First-principles data

Formula, Case, Method, Remark, Result
"hydroxyl-free, siloxane-reconstructed α-quartz SiO₂(0001) surface", "Al atom (bonded to O and 2 C, and to O of the surface) of intact adsorbed AlMe2(OiPr), coverage = 0.70/nm2", HSE06 ΔSCF on r²SCAN+rVV10 geometries, "its lab check passed, but had no case like this; its calibration, in a metal, may not carry over", "EB(Al 2p3/2) (adsorbate-free surface E_vac = 0, calibrated to one experimental line) 79.34 eV"
clean (111) surface of rhodium, "Al atom (in C2H6Al; bonded to 2 C, and to 3 Rh of the surface) of the adsorbed product of the step AlMe3 → AlMe2* + Me*, coverage = 1.01/nm2", r²SCAN ΔSCF on r²SCAN+rVV10 geometries, "its lab check passed, but had no case like this; its calibration, in a metal, may not carry over; the product may have lower forms", Al 2p3/2 core-level binding energy relative to EF (calibrated against one experimental peak) 72.55 eV
AlN(0001) with 3/4 ML of F (1 ML = one per top-layer Al atom), "surface Al atom (bonded to 3 N and F; 1.8 Å below the adsorbate-free surface's top heavy atom) beside intact adsorbed HCl, coverage = 1.00/nm2", PBEsol ΔSCF on r²SCAN+rVV10 geometries, "its lab check passed, but had no case like this; the slab has an unscreened polarization field; the slab's own field lowers the top's lines by roughly 0.55 eV against the substrate's; its calibration, in a metal, may not carry over; at best metastable, as a reacted form is lower; a bond of the surface opens", "EB(Al 2p3/2) (adsorbate-free surface E_vac = 0, calibrated to one experimental line) 80.92 eV"
non-crystalline Al₂O₃ carrying 7.2 fluorine atoms per nm² of surface, "surface Al atom (bonded to F and 4 O, and to C of the adsorbate; 1.8 Å below the adsorbate-free surface's top heavy atom) beside intact adsorbed CF2, coverage = 0.90/nm2", HSE06 ΔSCF on r²SCAN+rVV10 geometries, "its lab check passed, but had no case like this; one small patch, and a learned potential made the glass; the surface is metastable, as it has a lower form; its calibration, in a metal, may not carry over; at best metastable, as a reacted form is lower", "EB(Al 2p3/2) (adsorbate-free surface E_vac = 0, calibrated to one experimental line) 81.80 eV"
clean (111) surface of aluminum, "surface Al atom (bonded to 9 Al, and to Mo of the adsorbate; 0.1 Å below the adsorbate-free surface's top heavy atom) beside intact adsorbed MoCl5, coverage = 0.91/nm2", r²SCAN ΔSCF on r²SCAN+rVV10 geometries, "its lab check passed, but had no case like this; may be in another magnetic state", Al 2p3/2 core-level binding energy relative to EF (calibrated against one experimental peak) 70.85 eV; Al 2p3/2 binding energy shift relative to the substrate peak -1.80 eV; Al 2p3/2 BE shift from the substrate line (initial-state part only) -0.52 eV; final-state component of the Al 2p3/2 CLS (referenced to the substrate line) -1.28 eV
"hydroxylated ZnO(10-10) surface of wurtzite with 3.0 terminal OH, 3.0 bridging OH and 3.0 H₂O molecules per nm²", "Al atom (in C4H10AlO; bonded to O and C, and to 2 O of the surface) of the adsorbed product of the step O-H* + AlMe2(OiPr) → O-AlMe(OiPr)* + CH4, coverage = 0.75/nm2", HSE06 ΔSCF on r²SCAN+rVV10 geometries, "its lab check passed, but had no case like this; its calibration, in a metal, may not carry over; the product may have lower forms", "EB(Al 2p3/2) (adsorbate-free surface E_vac = 0, calibrated to one experimental line) 78.24 eV"
monoclinic HfO₂ (-111) surface after fluorination (18.3 × 10¹⁴ F atoms/cm²), "Al atom (bonded to 2 C, and to F of the surface) of intact adsorbed AlMe3, coverage = 0.76/nm2", HSE06 ΔSCF on r²SCAN+rVV10 geometries, "its lab check passed, but had no case like this; the surface is metastable, as it has a lower form; partly dissociated, with a bond stretched by over 18%; its calibration, in a metal, may not carry over; at best metastable, as a reacted form is lower; a bond of the surface opens", "EB(Al 2p3/2) (adsorbate-free surface E_vac = 0, calibrated to one experimental line) 80.47 eV"
clean GaAs(110) surface, "Al atom (bonded to 3 C, and to As of the surface) of intact adsorbed AlEt3, coverage = 0.74/nm2", HSE06 ΔSCF on r²SCAN+rVV10 geometries, "its lab check passed, but had no case like this; partly dissociated, with a bond stretched by over 18%; its calibration, in a metal, may not carry over", "EB(Al 2p3/2) (adsorbate-free surface E_vac = 0, calibrated to one experimental line) 78.08 eV"